Relaxed structures from a DFT study of Se on Ge's site at the perfect screw dislocation in Ge (Fd-3m)

They can include metastable forms and reference structures, such as a clean host or a free molecule. Learned potentials proposed many of the starting structures, and made any amorphous part.

The defect in the dipole's cell (Ge575Se, charge -2), relaxed in r2SCAN:
576
Lattice="21.2816 -19.7002 2.0054 20.7081 19.7002 -2.014 0 0 16.0607" pbc="T T T"
Ge 30.177 10.269 -1.029
Ge 27.841 9.503 -0.807
Ge 13.868 9.366 -0.709
Ge 25.512 6.261 -0.628
Ge 13.865 6.908 -0.65
Ge 16.186 10.21 -0.58
Ge 23.177 10.282 -0.586
Ge 25.487 13.592 -0.622
Ge 18.557 6.139 -0.489
Ge 20.871 6.982 -0.488
Ge 20.858 9.442 -0.53
Ge 16.179 12.671 -0.545
Ge 23.168 12.743 -0.527
Ge 18.497 13.508 -0.475
Ge 18.592 3.682 -0.339
Ge 18.469 15.968 -0.335
Ge 20.776 16.821 -0.318
Ge 20.714 19.278 -0.061
Ge 16.454 0.384 -0.019
Ge 23.323 0.447 -0.047
Ge 40.81 0.404 -0.005
Ge 30.095 0.619 0.025
Ge 14.197 -0.474 0.066
Ge 5.834 0.483 0.096
Ge 25.758 -3.636 0.443
Ge 14.119 -2.935 0.377
Ge 5.709 2.928 0.381
Ge 36.079 3.633 0.367
Ge 33.766 2.774 0.471
Ge 8.042 3.673 0.629
Ge 11.827 -6.286 0.735
Ge 11.84 -3.868 0.654
Ge 28.06 -2.754 0.663
Ge 8.045 6.152 0.744
Ge 31.37 6.997 0.838
Ge 31.367 9.45 0.925
Ge 30.443 -9.389 1.001
Ge 30.415 -6.898 0.965
Ge 10.351 9.429 1.034
Ge 9.471 -6.975 1.062
Ge 10.359 6.959 1.1
Ge 29.027 3.906 1.201
Ge 29.016 6.316 1.158
Ge 12.688 10.203 1.249
Ge 32.754 -6.15 1.254
Ge 26.68 10.291 1.263
Ge 26.676 12.759 1.332
Ge 32.724 -3.671 1.366
Ge 7.064 -2.768 1.427
Ge 12.756 2.797 1.41
Ge 15.052 6.108 1.405
Ge 24.367 7.002 1.436
Ge 17.361 9.404 1.442
Ge 24.355 9.466 1.407
Ge 15.001 13.49 1.45
Ge 26.698 3.104 1.46
Ge 22.048 6.168 1.527
Ge 17.372 6.944 1.492
Ge 19.679 10.243 1.479
Ge 19.667 12.702 1.525
Ge 21.982 13.543 1.507
Ge 4.751 -3.64 1.56
Ge 35.069 -2.929 1.596
Ge 26.631 0.689 1.58
Ge 15.073 3.646 1.563
Ge 10.758 -0.567 1.679
Ge 19.772 2.859 1.703
Ge 22.08 3.708 1.674
Ge 21.949 16.002 1.656
Ge 34.965 -0.479 1.853
Ge 17.556 -0.447 2.048
Ge 24.468 -0.376 2.027
Ge 2.289 0.438 1.984
Ge 12.975 0.371 1.979
Ge 19.862 0.407 2
Ge 37.289 0.377 1.97
Ge 6.969 -0.339 2.125
Ge 20.039 -16.841 2.262
Ge 22.343 -15.984 2.29
Ge 22.267 -3.673 2.332
Ge 17.599 -2.905 2.284
Ge 37.249 2.826 2.331
Ge 22.32 -13.525 2.432
Ge 19.964 -6.987 2.447
Ge 15.292 -3.749 2.384
Ge 24.59 -2.839 2.411
Ge 4.539 3.746 2.393
Ge 15.342 -13.596 2.544
Ge 17.661 -12.757 2.465
Ge 24.633 -12.679 2.52
Ge 17.652 -10.294 2.522
Ge 19.97 -9.45 2.485
Ge 15.305 -6.205 2.523
Ge 22.281 -6.139 2.472
Ge 24.63 -10.219 2.56
Ge 10.626 -2.896 2.602
Ge 30.322 0.721 2.577
Ge 32.601 3.702 2.602
Ge 12.993 -9.482 2.718
Ge 26.947 -9.373 2.706
Ge 12.991 -7.035 2.73
Ge 26.952 -6.913 2.659
Ge 9.2 3.008 2.762
Ge 32.573 6.151 2.769
Ge 29.24 -5.995 2.92
Ge 29.155 -3.463 2.958
Ge 30.179 10.264 2.995
Ge 8.3 -6.125 3.144
Ge 9.101 0.598 3.05
Ge 30.267 3.072 3.109
Ge 11.546 6.116 3.176
Ge 27.853 7.007 3.247
Ge 27.85 9.471 3.247
Ge 33.965 -7.041 3.253
Ge 8.315 -3.651 3.278
Se 28.144 0.011 3.308
Ge 11.551 3.645 3.322
Ge 13.859 9.402 3.307
Ge 31.558 -2.881 3.406
Ge 25.54 6.164 3.437
Ge 13.87 6.936 3.369
Ge 16.185 10.218 3.433
Ge 23.175 10.271 3.431
Ge 25.484 13.577 3.383
Ge 18.548 6.13 3.523
Ge 20.866 6.972 3.526
Ge 20.855 9.433 3.483
Ge 16.174 12.677 3.466
Ge 23.166 12.734 3.487
Ge 18.491 13.517 3.54
Ge 36.263 -3.75 3.591
Ge 3.544 -2.839 3.629
Ge 16.268 2.821 3.629
Ge 25.586 3.694 3.58
Ge 38.574 -2.91 3.691
Ge 23.262 2.888 3.7
Ge 18.581 3.67 3.67
Ge 18.464 15.977 3.678
Ge 20.771 16.824 3.699
Ge 38.524 -0.451 3.923
Ge 3.381 -0.393 3.981
Ge 21.045 -0.422 4.032
Ge 16.315 0.373 3.998
Ge 23.341 0.434 4.024
Ge 33.929 0.377 3.98
Ge 40.828 0.401 3.981
Ge 20.693 19.278 3.977
Ge 13.995 -0.491 4.111
Ge 5.638 0.463 4.076
Ge 23.518 -16.807 4.271
Ge 18.855 -16.03 4.302
Ge 18.767 -3.725 4.308
Ge 21.073 -2.878 4.3
Ge 31.691 -0.545 4.253
Ge 21.143 -12.726 4.449
Ge 18.792 -6.183 4.447
Ge 14.117 -2.938 4.389
Ge 5.708 2.925 4.395
Ge 36.061 3.643 4.404
Ge 18.828 -13.571 4.452
Ge 25.804 -13.498 4.532
Ge 21.132 -10.267 4.496
Ge 16.487 -9.476 4.546
Ge 16.479 -7.02 4.519
Ge 23.44 -6.969 4.51
Ge 25.75 -3.685 4.503
Ge 33.742 2.804 4.532
Ge 14.186 -12.76 4.601
Ge 23.448 -9.427 4.552
Ge 25.759 -6.14 4.624
Ge 11.783 -3.684 4.633
Ge 28.126 -12.684 4.707
Ge 14.175 -10.311 4.677
Ge 28.125 -10.226 4.729
Ge 11.781 -6.164 4.739
Ge 7.987 3.859 4.684
Ge 8 6.279 4.774
Ge 31.347 6.931 4.845
Ge 30.444 -6.971 4.935
Ge 31.35 9.402 4.941
Ge 30.451 -9.435 4.99
Ge 27.931 -2.587 4.961
Ge 10.358 9.432 5.05
Ge 9.466 -6.971 5.09
Ge 10.355 6.971 5.109
Ge 32.803 -6.283 5.247
Ge 29.037 6.078 5.187
Ge 32.813 -3.86 5.324
Ge 29.032 3.568 5.251
Ge 12.689 10.214 5.293
Ge 26.66 10.306 5.273
Ge 7.073 -2.811 5.415
Ge 15.048 6.093 5.417
Ge 24.36 6.987 5.442
Ge 24.348 9.452 5.419
Ge 26.659 12.764 5.351
Ge 26.768 2.575 5.488
Ge 12.763 2.761 5.457
Ge 22.04 6.161 5.54
Ge 17.368 6.938 5.507
Ge 17.359 9.401 5.455
Ge 19.68 10.242 5.491
Ge 19.67 12.704 5.535
Ge 15.008 13.488 5.472
Ge 21.988 13.548 5.519
Ge 4.756 -3.661 5.563
Ge 35.095 -2.933 5.602
Ge 15.079 3.625 5.58
Ge 9.069 0.552 5.695
Ge 19.762 2.855 5.711
Ge 22.071 3.701 5.68
Ge 21.957 16.01 5.668
Ge 35.159 -0.468 5.895
Ge 26.919 -0.066 5.886
Ge 17.548 -0.456 6.008
Ge 6.853 -0.386 5.994
Ge 2.285 0.435 6.05
Ge 19.837 0.399 5.976
Ge 37.423 0.377 5.989
Ge 24.49 -0.488 6.059
Ge 12.859 0.329 6.141
Ge 20.039 -16.845 6.272
Ge 22.345 -15.997 6.3
Ge 17.588 -2.911 6.29
Ge 37.273 2.822 6.339
Ge 22.321 -13.538 6.445
Ge 15.283 -3.759 6.404
Ge 22.19 -3.74 6.357
Ge 24.482 -2.923 6.419
Ge 4.536 3.738 6.404
Ge 17.652 -12.762 6.486
Ge 24.635 -12.696 6.537
Ge 17.641 -10.304 6.541
Ge 19.955 -9.47 6.505
Ge 19.938 -7.016 6.469
Ge 15.298 -6.218 6.531
Ge 22.247 -6.187 6.492
Ge 15.335 -13.596 6.576
Ge 24.624 -10.241 6.575
Ge 9.198 2.878 6.631
Ge 12.973 -9.501 6.702
Ge 26.95 -9.434 6.72
Ge 12.975 -7.039 6.696
Ge 26.944 -6.974 6.672
Ge 32.498 3.63 6.67
Ge 29.264 -3.761 6.807
Ge 10.628 -3.021 6.765
Ge 32.517 6.103 6.798
Ge 29.279 -6.202 6.915
Ge 31.689 -0.622 6.942
Ge 30.167 10.244 7
Ge 10.729 -0.612 7.064
Ge 8.279 -6.127 7.166
Ge 11.526 6.11 7.187
Ge 27.839 6.988 7.192
Ge 27.838 9.45 7.221
Ge 33.969 -7.029 7.311
Ge 8.279 -3.66 7.326
Ge 31.599 -3.039 7.254
Ge 30.187 2.849 7.317
Ge 11.509 3.636 7.309
Ge 13.868 9.364 7.317
Ge 25.547 6.097 7.4
Ge 13.864 6.906 7.379
Ge 16.185 10.209 7.449
Ge 23.175 10.277 7.439
Ge 25.483 13.591 7.406
Ge 25.588 3.599 7.476
Ge 18.553 6.137 7.54
Ge 20.868 6.978 7.538
Ge 20.856 9.438 7.499
Ge 16.182 12.67 7.481
Ge 23.165 12.74 7.501
Ge 36.273 -3.754 7.6
Ge 3.564 -2.841 7.635
Ge 18.497 13.509 7.554
Ge 38.578 -2.91 7.715
Ge 16.281 2.828 7.654
Ge 23.251 2.861 7.695
Ge 18.588 3.679 7.685
Ge 18.472 15.968 7.692
Ge 20.777 16.824 7.71
Ge 33.833 0.32 7.851
Ge 38.528 -0.455 7.982
Ge 3.519 -0.391 8.003
Ge 20.973 -0.437 8.027
Ge 16.451 0.381 8.003
Ge 23.274 0.408 7.983
Ge 40.811 0.404 8.018
Ge 20.716 19.28 7.964
Ge 14.192 -0.473 8.093
Ge 27.863 -0.504 8.124
Ge 5.835 0.478 8.128
Ge 23.511 -16.808 8.295
Ge 18.868 -16.022 8.315
Ge 18.738 -3.732 8.331
Ge 21.038 -2.889 8.318
Ge 30.047 0.537 8.315
Ge 14.116 -2.937 8.405
Ge 5.708 2.923 8.41
Ge 36.068 3.622 8.406
Ge 18.836 -13.566 8.466
Ge 21.149 -12.725 8.461
Ge 21.136 -10.268 8.511
Ge 16.456 -7.034 8.538
Ge 23.442 -6.974 8.523
Ge 18.769 -6.193 8.464
Ge 25.749 -3.687 8.481
Ge 33.753 2.755 8.516
Ge 25.806 -13.506 8.556
Ge 14.141 -12.779 8.623
Ge 16.466 -9.494 8.563
Ge 23.453 -9.429 8.566
Ge 25.762 -6.143 8.632
Ge 14.14 -10.311 8.691
Ge 11.838 -3.876 8.685
Ge 28.097 -2.896 8.727
Ge 8.04 3.668 8.662
Ge 28.121 -12.674 8.777
Ge 28.124 -10.224 8.78
Ge 11.821 -6.297 8.766
Ge 8.046 6.145 8.778
Ge 31.346 6.967 8.873
Ge 30.467 -9.468 9.028
Ge 30.47 -7.014 8.971
Ge 31.354 9.427 8.958
Ge 9.467 -6.995 9.094
Ge 10.363 6.943 9.142
Ge 10.362 9.404 9.08
Ge 28.994 6.264 9.2
Ge 32.777 -6.178 9.277
Ge 28.982 3.841 9.262
Ge 12.695 10.19 9.283
Ge 26.675 10.282 9.275
Ge 32.782 -3.697 9.367
Ge 12.75 2.804 9.448
Ge 15.049 6.109 9.437
Ge 24.371 6.968 9.418
Ge 24.357 9.442 9.414
Ge 26.673 12.753 9.353
Ge 7.064 -2.771 9.461
Ge 22.046 6.155 9.547
Ge 17.369 6.944 9.521
Ge 17.358 9.404 9.473
Ge 19.676 10.244 9.507
Ge 15.01 13.483 9.482
Ge 21.977 13.549 9.533
Ge 4.75 -3.641 9.59
Ge 35.11 -2.939 9.617
Ge 26.704 2.893 9.558
Ge 15.07 3.647 9.593
Ge 19.664 12.703 9.556
Ge 10.759 -0.568 9.709
Ge 19.763 2.852 9.725
Ge 22.074 3.693 9.682
Ge 21.945 16.006 9.687
Ge 34.997 -0.488 9.872
Ge 24.374 -0.418 10.049
Ge 2.29 0.439 10.013
Ge 12.974 0.375 10.01
Ge 19.832 0.399 10.022
Ge 26.626 0.442 9.957
Ge 37.311 0.376 9.994
Ge 17.533 -0.454 10.079
Ge 6.967 -0.343 10.159
Ge 20.04 -16.841 10.29
Ge 22.343 -15.986 10.32
Ge 17.582 -2.911 10.32
Ge 15.279 -3.756 10.418
Ge 22.23 -3.706 10.356
Ge 24.539 -2.861 10.412
Ge 37.261 2.826 10.36
Ge 4.54 3.744 10.423
Ge 22.319 -13.528 10.463
Ge 17.651 -12.767 10.497
Ge 19.959 -9.464 10.517
Ge 19.948 -7.004 10.479
Ge 22.262 -6.162 10.5
Ge 15.33 -13.609 10.578
Ge 24.633 -12.688 10.551
Ge 17.642 -10.306 10.554
Ge 24.63 -10.23 10.59
Ge 15.293 -6.213 10.555
Ge 10.626 -2.898 10.63
Ge 32.551 3.647 10.65
Ge 12.979 -9.498 10.749
Ge 26.947 -9.389 10.74
Ge 26.954 -6.934 10.686
Ge 12.982 -7.047 10.763
Ge 29.322 -3.698 10.828
Ge 9.199 3.006 10.794
Ge 32.544 6.115 10.802
Ge 29.298 -6.158 10.911
Ge 30.115 0.594 10.943
Ge 30.174 10.272 11.019
Ge 9.101 0.596 11.082
Ge 8.296 -6.127 11.168
Ge 30.2 3.01 11.187
Ge 11.546 6.117 11.221
Ge 33.98 -7.055 11.283
Ge 8.316 -3.655 11.31
Ge 27.837 7.035 11.262
Ge 13.86 9.401 11.346
Ge 27.841 9.49 11.266
Ge 31.638 -2.919 11.401
Ge 11.547 3.646 11.366
Ge 25.52 6.201 11.444
Ge 13.871 6.934 11.406
Ge 23.171 10.275 11.434
Ge 25.482 13.579 11.404
Ge 20.864 6.971 11.545
Ge 20.854 9.432 11.508
Ge 16.186 10.217 11.469
Ge 16.174 12.676 11.504
Ge 23.164 12.737 11.504
Ge 36.279 -3.758 11.623
Ge 25.536 3.744 11.554
Ge 18.546 6.13 11.551
Ge 18.49 13.517 11.575
Ge 38.585 -2.912 11.724
Ge 3.542 -2.837 11.659
Ge 16.265 2.822 11.66
Ge 23.235 2.891 11.72
Ge 18.579 3.669 11.696
Ge 18.46 15.977 11.717
Ge 20.769 16.824 11.734
Ge 38.541 -0.452 11.95
Ge 27.989 -0.353 11.866
Ge 3.379 -0.392 12.012
Ge 16.31 0.375 12.034
Ge 23.278 0.439 12.029
Ge 33.993 0.375 11.997
Ge 40.84 0.404 12.01
Ge 20.693 19.279 12.012
Ge 13.991 -0.489 12.146
Ge 20.999 -0.422 12.061
Ge 5.636 0.466 12.109
Ge 23.52 -16.807 12.3
Ge 18.865 -16.027 12.332
Ge 18.761 -3.729 12.343
Ge 21.066 -2.876 12.327
Ge 31.788 -0.585 12.277
Ge 14.113 -2.935 12.423
Ge 5.708 2.927 12.426
Ge 36.078 3.649 12.43
Ge 18.834 -13.566 12.482
Ge 21.149 -12.718 12.48
Ge 21.14 -10.257 12.527
Ge 23.453 -6.951 12.534
Ge 18.786 -6.187 12.478
Ge 25.75 -3.639 12.488
Ge 25.806 -13.501 12.563
Ge 14.165 -12.784 12.634
Ge 16.476 -9.486 12.577
Ge 23.459 -9.414 12.58
Ge 16.472 -7.027 12.55
Ge 25.775 -6.108 12.644
Ge 28.067 -2.772 12.645
Ge 33.764 2.801 12.553
Ge 28.128 -12.687 12.741
Ge 14.162 -10.328 12.707
Ge 11.782 -3.682 12.664
Ge 7.987 3.859 12.715
Ge 28.128 -10.231 12.764
Ge 11.778 -6.161 12.768
Ge 8.001 6.28 12.807
Ge 31.362 6.969 12.877
Ge 30.456 -9.45 13.035
Ge 30.463 -6.992 12.983
Ge 31.357 9.431 12.966
Ge 9.463 -6.964 13.117
Ge 10.35 9.451 13.104
Ge 29.038 6.192 13.216
Ge 10.351 6.984 13.153
Ge 32.82 -6.3 13.28
Ge 29.034 3.726 13.284
Ge 12.687 10.216 13.332
Ge 26.657 10.326 13.296
Ge 32.829 -3.881 13.36
Ge 7.07 -2.805 13.438
Ge 24.336 7.043 13.444
Ge 24.337 9.492 13.432
Ge 26.658 12.779 13.376
Ge 12.768 2.758 13.49
Ge 15.051 6.093 13.451
Ge 17.372 6.938 13.539
Ge 17.363 9.401 13.488
Ge 19.683 10.241 13.521
Ge 15.002 13.49 13.509
Ge 21.99 13.546 13.547
Ge 4.755 -3.66 13.59
Ge 35.107 -2.938 13.632
Ge 26.712 2.949 13.565
Ge 15.081 3.626 13.615
Ge 22.034 6.175 13.565
Ge 19.672 12.703 13.567
Ge 9.069 0.554 13.727
Ge 19.756 2.862 13.741
Ge 22.061 3.715 13.705
Ge 21.958 16.008 13.7
Ge 26.831 0.499 13.834
Ge 35.198 -0.473 13.923
Ge 17.546 -0.451 14.046
Ge 6.852 -0.383 14.025
Ge 24.519 -0.377 14.035
Ge 19.832 0.408 14.018
Ge 37.453 0.379 14.019
Ge 2.285 0.437 14.083
Ge 12.862 0.33 14.179
Ge 20.048 -16.842 14.301
Ge 22.352 -15.992 14.331
Ge 17.593 -2.905 14.326
Ge 15.287 -3.754 14.436
Ge 22.251 -3.679 14.371
Ge 24.562 -2.824 14.432
Ge 37.285 2.825 14.366
Ge 4.538 3.745 14.436
Ge 22.328 -13.531 14.476
Ge 17.661 -12.75 14.514
Ge 19.97 -9.447 14.534
Ge 19.962 -6.987 14.496
Ge 22.279 -6.14 14.516
Ge 15.344 -13.589 14.604
Ge 24.641 -12.685 14.566
Ge 17.653 -10.29 14.57
Ge 24.632 -10.227 14.604
Ge 15.302 -6.211 14.562
Ge 12.98 -9.486 14.732
Ge 26.957 -9.411 14.747
Ge 12.979 -7.027 14.725
Ge 26.949 -6.944 14.694
Ge 9.2 2.879 14.66
Ge 32.537 3.668 14.674
Ge 29.251 -3.64 14.806
Ge 10.627 -3.016 14.794
Ge 32.539 6.135 14.822
Ge 29.267 -6.114 14.909
Ge 31.763 -0.619 14.868
Ge 10.73 -0.609 15.097
Ge 8.278 -6.117 15.193
Ge 11.527 6.11 15.218
Ge 27.839 7.059 15.233
Ge 31.611 -3.012 15.273
Ge 30.215 2.955 15.279
Ge 11.511 3.636 15.339
Ge 33.96 -7.027 15.359
Ge 8.276 -3.651 15.351
Ge 25.512 3.827 15.531
Ge 36.256 -3.754 15.646
Ge 3.564 -2.842 15.664
Ge 16.287 2.829 15.687
Ge 23.238 2.907 15.73
Ge 38.566 -2.91 15.755
Ge 27.885 -0.381 15.903
Ge 33.86 0.335 15.862
Ge 38.526 -0.455 16.025
Ge 3.519 -0.391 16.035
Ge 21.012 -0.409 16.059
Ge 23.514 -16.804 16.327
Ge 18.878 -16.016 16.344
Ge 21.08 -2.863 16.345
Ge 18.771 -3.714 16.356
Ge 18.844 -13.558 16.494
Ge 21.157 -12.713 16.49
Ge 21.147 -10.253 16.54
Ge 18.787 -6.175 16.492
Ge 25.808 -13.497 16.586
Ge 14.159 -12.757 16.649
Ge 16.479 -9.477 16.592
Ge 23.463 -9.407 16.594
Ge 16.472 -7.019 16.566
Ge 23.458 -6.945 16.55
Ge 14.153 -10.291 16.719
Ge 25.778 -6.105 16.658
Ge 28.123 -12.661 16.806
Ge 28.123 -10.206 16.809
